First-principles data

When the reaction Hf(NMe2)4 → Hf(NMe2)3* + NMe2* (Hf(NMe2)4 = tetrakis(dimethylamido)hafnium) at a full inhibitor layer of butanethiol (bound by BuSH → C4H9S* + ½ H2; 6.1 per nm²) on clean tungsten (110) surface (1.48 nm² cell, gas at 10 Pa) is calculated with transition-state theory on r2SCAN+rVV10 (remark: not checked against measurements; from a constrained structure, not a true saddle; the final products' energy is unknown; with estimated vibrations), the log10 of the net rate per site in s⁻¹, ignoring competing reactions (150 °C) is -106.4, the log10 of the net rate per site in s⁻¹, ignoring competing reactions (250 °C) is -87.4 and the log10 of the net rate per site in s⁻¹, ignoring competing reactions (350 °C) is -74.5. When the reaction HfCl4 → HfCl3* + Cl* at a full inhibitor layer of isopropanol (bound by iPrOH + OH* → C3H7O* + H2O; 5.0 per nm²) on amorphous HfO$_2$ film surface with an areal OH density of 6.7/nm² (1.19 nm² cell, gas at 10 Pa) is calculated with transition-state theory on optB88-vdW//r2SCAN+rVV10 (remark: not checked against measurements; from a constrained structure, not a true saddle; includes a rearrangement of the surface; one patch of a glass that a learned potential made; other bonds change too; the product can fall back, so it assumes a further step that takes 1 s; with estimated vibrations), the log10 of the net rate per site in s⁻¹, ignoring competing reactions (150 °C) is -11.2, the log10 of the net rate per site in s⁻¹, ignoring competing reactions (250 °C) is -9.4 and the log10 of the net rate per site in s⁻¹, ignoring competing reactions (350 °C) is -8.5.